Computed values

crystal; space group; case; theory; remark; result
Ca3Au4Sn; R-3m; Cu substituting for Au (14-fold site), 1 in 16; r2SCAN; -; electronic density of states near the Fermi level (within about 0.4 eV) 0.370 states/eV per atom
La2Rh4ZnGe3; C222, #21; -; MS-PBEl; -; electronic density of states near the Fermi level (within about 0.4 eV) 0.589 states/eV per atom
TaMoC2; P-3m1; Ge substituting for C, 1 in 18; PBEsol; -; electronic density of states near the Fermi level (within about 0.4 eV) 0.538 states/eV per atom
Hf2TiTaN; P4/mmm, #123; -; r2SCAN; -; electronic density of states near the Fermi level (within about 0.4 eV) 0.649 states/eV per atom
YAuSi; Pnma, #62; -; HSE06; -; electronic density of states near the Fermi level (within about 0.4 eV) 0.254 states/eV per atom
Mo3B2; P4/mbm, #127; Ge substituting for Mo (6-fold site), 8.33% Ge; r²SCAN+SOC; -; electronic density of states near the Fermi level (within about 0.4 eV) 0.477 states/eV per atom
HfZrTiNi4P4; Pm; -; PBEsol; doubtful: the average over energy may be far from the value at the Fermi level itself, and can even change the other way; electronic density of states near the Fermi level (within about 0.4 eV) 0.389 states/eV per atom
Sc4RuCu2Ga; R-3m, #166; neutral antisite Ga on the Sc sublattice (next to 4 Cu, 1 Ga, 3 Ru and 6 Sc), 32-atom cell; r²SCAN+SOC; -; electronic density of states near the Fermi level (within about 0.4 eV) 0.558 states/eV per atom
Fe2Co3; P3m1, #156; Al substituting for Fe (site 1 of 4), 6.25% Al; MS-PBEl; -; "electronic density of states near the Fermi level (within about 0.4 eV) 0.955 states/eV per atom; spin polarisation in the vicinity of the Fermi level -37.47 %; max. atomic spin moment m_s 2.447 μB"
TaVAl6; P4/mmm; -; WC; -; electronic density of states near the Fermi level (within about 0.4 eV) 0.245 states/eV per atom
InSnSb; P63mc, #186; -; HSE06; -; electronic density of states near the Fermi level (within about 0.4 eV) 0.353 states/eV per atom
Cu12AlSn3; P-6m2, #187; -; r2SCAN; -; electronic density of states near the Fermi level (within about 0.4 eV) 0.284 states/eV per atom